the reaction Rh(MeCp)(chd)* → Rh(MeCp)* + chd* on Rh(111) precovered with 7.6 O per nm², 1.57 nm² cell, chd: 1,3-cyclohexadiene by rev-vdW-DF2 (remark: the layer has a lower arrangement that the search missed; the search may have missed a lower arrangement of the layer; DFT didn't follow the whole path) => Rh-C bond length in the transition state (breaking bond) 2.10 Å, imaginary frequency of the transition state (magnitude, rigid slab) 42 cm⁻¹, total net Bader charge of the adsorbed species in the TS geometry 1.14 e, zero-point energy contribution to the forward activation barrier 0.00 eV